Computed values

compound	symmetry	case	theory	substitution energy [eV]
β-Ga2Se3	Cc	Cr substituting for Ga (site 2 of 2), 1 in 12	SevenNet-0 (machine-learned potential)	0.90